{"compound": "alpha-NbPd₃", "system": "substitutional silver impurity at the palladium site (AgPd) (site 1 of 2), 1 out of 27", "method": "r²SCAN", "unit cell dimension a [Å]": 3.911, "length of lattice vector c [Å]": 8.014, "⟨d_NN⟩ (dopant site, 12-fold coordination) [Å]": 2.810, "volumetric strain based on volume per atom [%]": 0.394}
{"compound": "Ba2Cd", "space_group": "I4/mmm", "system": "In substituting for Cd, 1 in 9", "method": "r²SCAN", "unit cell dimension a [Å]": 4.290, "length of lattice vector c [Å]": 15.48, "⟨d_NN⟩ (dopant site, 8-fold coordination) [Å]": 3.624, "volumetric strain based on volume per atom [%]": 0.279}
{"compound": "CuN₉Ta₈", "space_group": "R3m", "system": "middle impurity pair", "method": "r²SCAN", "unit cell dimension a [Å]": 9.006, "length of lattice vector c [Å]": 17.32, "minimum distance between the two copper atoms [Å]": 5.200}
{"compound": "As₂BiLa₄", "space_group": "P2₁/m", "method": "r²SCAN", "unit cell dimension a [Å]": 4.439, "cell length b [Å]": 14.58, "length of lattice vector c [Å]": 7.527}
{"compound": "NiV₇", "space_group": "I4/mmm", "system": "substitutional cobalt impurity at the nickel site (Co_Ni), 1 out of 4", "method": "r²SCAN", "unit cell dimension a [Å]": 4.162, "length of lattice vector c [Å]": 11.81, "⟨d_NN⟩ (dopant site, 8-fold coordination) [Å]": 2.533, "volumetric strain based on volume per atom [%]": -0.236}
{"compound": "CaMg₆Zn₆", "space_group": "P6/mmm", "system": "substitutional lead impurity at the magnesium site (PbMg) (15-fold site), 1 out of 18", "method": "r²SCAN", "unit cell dimension a [Å]": 5.399, "length of lattice vector c [Å]": 9.696, "⟨d_NN⟩ (dopant site, 15-fold coordination) [Å]": 3.237, "volumetric strain based on volume per atom [%]": 1.137}
{"compound": "Ni₅Pt₃", "space_group": "Cmmm", "method": "PBEsol", "unit cell dimension a [Å]": 7.191, "cell length b [Å]": 7.385, "length of lattice vector c [Å]": 3.696, "mass per unit volume [g/cc]": 14.87, "average nearest-neighbor distance [Å]": 2.547, "average nearest-neighbor distance around Pt (CN = 12) [Å]": 2.596}
{"compound": "NiCu3Al2", "space_group": "P3m1", "system": "Si substituting for Al (site 3 of 4), 25% Si", "method": "r²SCAN", "unit cell dimension a [Å]": 2.655, "length of lattice vector c [Å]": 24.19, "⟨d_NN⟩ (dopant site, 12-fold coordination) [Å]": 2.626, "volumetric strain based on volume per atom [%]": -1.310}
{"compound": "GaAlAsSb", "space_group": "P-4m2", "method": "r²SCAN", "unit cell dimension a [Å]": 4.190, "length of lattice vector c [Å]": 11.79}
{"compound": "GaMg₂N₄P", "space_group": "Pmn2₁", "system": "substitutional copper impurity at the magnesium site (CuMg), 25% Cu-doped", "method": "r²SCAN", "unit cell dimension a [Å]": 6.072, "cell length b [Å]": 5.637, "length of lattice vector c [Å]": 5.071, "⟨d_NN⟩ (dopant site, 4-fold coordination) [Å]": 2.036, "volumetric strain based on volume per atom [%]": -1.221}
{"compound": "Co₃CuTaTi", "space_group": "R3m", "system": "substitutional hafnium impurity at the titanium site (HfTi), 1 out of 4", "method": "r²SCAN", "unit cell dimension a [Å]": 4.783, "length of lattice vector c [Å]": 11.38, "⟨d_NN⟩ (dopant site, 16-fold coordination) [Å]": 2.838, "volumetric strain based on volume per atom [%]": 1.316}
{"compound": "Y2MnIr4Si3", "space_group": "P-4m2", "method": "r²SCAN", "remark": "not the ground state", "unit cell dimension a [Å]": 4.064, "length of lattice vector c [Å]": 10.19}
{"compound": "Mo₃NbS₄Se₄", "space_group": "P6̄m2", "method": "r2SCAN+D3(BJ)", "unit cell dimension a [Å]": 3.271, "length of lattice vector c [Å]": 25.18}
{"compound": "Cu₇Pd₃", "space_group": "P1̄", "system": "substitutional zinc impurity at the palladium site (ZnPd) (next to 12 Cu), 1 out of 9", "method": "r²SCAN", "unit cell dimension a [Å]": 3.725, "cell length b [Å]": 5.184, "length of lattice vector c [Å]": 6.923, "⟨d_NN⟩ (dopant site, 12-fold coordination) [Å]": 2.577, "volumetric strain based on volume per atom [%]": -0.524}
{"compound": "HfSe₆Sn₂", "system": "substitutional scandium impurity at the hafnium site (ScHf) in a sheet, 1 out of 4", "method": "r²SCAN", "unit cell dimension a [Å]": 6.611, "geometric thickness (center to center of the outermost atoms) [Å]": 3.175, "⟨d_NN⟩ (dopant site, 6-fold coordination) [Å]": 2.740, "relative change in area per atom [%]": -0.687}
{"compound": "AlPt₅Si", "space_group": "P4/mmm", "method": "r²SCAN", "unit cell dimension a [Å]": 3.906, "length of lattice vector c [Å]": 6.916}
{"compound": "GaInNi₆", "space_group": "P4/mmm", "method": "r²SCAN", "unit cell dimension a [Å]": 3.635, "length of lattice vector c [Å]": 7.181}
{"compound": "SiSn", "space_group": "P3̄m1", "system": "substitutional phosphorus impurity at the silicon site (PSi) (next to 4 Sn), 6.25% P-doped", "method": "r²SCAN", "unit cell dimension a [Å]": 4.259, "length of lattice vector c [Å]": 13.86, "⟨d_NN⟩ (dopant site, 4-fold coordination) [Å]": 2.632, "volumetric strain based on volume per atom [%]": 0.293}
{"compound": "Mn3Fe2Co2", "space_group": "R-3m", "method": "PBEsol", "unit cell dimension a [Å]": 2.421, "length of lattice vector c [Å]": 41.63, "mass per unit volume [g/cc]": 9.299, "average nearest-neighbor distance [Å]": 2.412, "shortest interatomic contact [Å]": 2.405}
{"compound": "S₂Se₄Sn₂Ta", "space_group": "P3m1", "system": "substitutional chlorine impurity at the sulfur site (ClS) (next to 3 Ta), 1 out of 8", "method": "r2SCAN+D3(BJ)", "unit cell dimension a [Å]": 3.689, "length of lattice vector c [Å]": 18.43, "⟨d_NN⟩ (dopant site, 3-fold coordination) [Å]": 2.801, "volumetric strain based on volume per atom [%]": 1.260}
{"compound": "BBaF₂GaO₃", "space_group": "P6₃/m", "system": "substitutional strontium impurity at the barium site (SrBa), 1 out of 6", "method": "r²SCAN", "unit cell dimension a [Å]": 4.879, "length of lattice vector c [Å]": 9.499, "⟨d_NN⟩ (dopant site, 12-fold coordination) [Å]": 2.830, "volumetric strain based on volume per atom [%]": -1.415}
{"compound": "ZrFe4Au", "space_group": "F-43m", "system": "Mn substituting for Fe, 1 in 16", "method": "r²SCAN", "unit cell dimension a [Å]": 6.988, "⟨d_NN⟩ (dopant site, 6-fold coordination) [Å]": 2.513, "volumetric strain based on volume per atom [%]": 0.515}
{"compound": "GeMn₃", "space_group": "P6₃/mmc", "system": "substitutional antimony impurity at the germanium site (SbGe), 1 out of 6", "method": "PBEsol", "unit cell dimension a [Å]": 5.128, "length of lattice vector c [Å]": 4.136, "⟨d_NN⟩ (dopant site, 12-fold coordination) [Å]": 2.619, "volumetric strain based on volume per atom [%]": 2.511}
{"compound": "C₂SiZr₄", "space_group": "P2₁/m", "method": "r²SCAN", "unit cell dimension a [Å]": 3.443, "cell length b [Å]": 11.71, "length of lattice vector c [Å]": 5.880}